DFT results

Within HSE06+D3, Cu2Ge2HI3 [P3m1] is found to have a calculated band gap of 0.97 eV.
Within HSE06+D3, B6O7N5H11 [P21] is found to have a formation energy of -1.29 eV/atom.
Al4CON2 [I-42m] was studied in hybrid DFT (HSE06), where its calculated band gap equals 3.02 eV.
CaY6Bi2MgSe6 [Fm-3m] was studied in r2SCAN+rVV10, where its shear modulus equals 40 GPa and its Young's modulus equals 101 GPa.